First-principles data

## Ga<sub>2</sub>ZnPdLa in I-4m2, no. 119
DFT-r2SCAN results
c-axis resistivity–mean free path product: 10.83 10⁻¹⁶ Ω m²